## silicon-rich a-SiN:H ([H] = 13 at.%, cell composition Si52N56H16), reaction Si-N + H2 → Si-H + H-N of one molecule with one Si-N bond, at one reaction site screened for a low transition-state energy, with a 1.79 Å bond, first shell of attacked Si: 2 N and 2 Si, of leaving N: 3 Si at 112° and 115° from that bond
rev-vdW-DF2 on r2SCAN+rVV10 geometries results
remark: not checked against measurements; the glass is a bond-switching model
initial-state energy (molecule next to the bond) referenced to the free gas and the bare glass: 0.27 eV